Calculated properties

* IrSi (space group Pnma), Mo impurity, rich limits set by the pure elements or spontaneous vacancies, ignoring other compounds: PBEsol on r²SCAN geometries (remark: the same calculation in r2SCAN missed its lab check; this route is in doubt) equilibrium E_a for Ir-vacancy-assisted diffusion from the ground-state site, Ir-rich 4.69 eV, Q (V_Ir mechanism, equilibrium, Si-rich, from the most stable site) 3.17 eV